* Sn$_{2}$Mo$_{3}$Ti$_{3}$B [P-62m], element: Sn: PBEsol, harmonic PBEsol rms displacement of Sn along one axis at 298 K 0.067 Å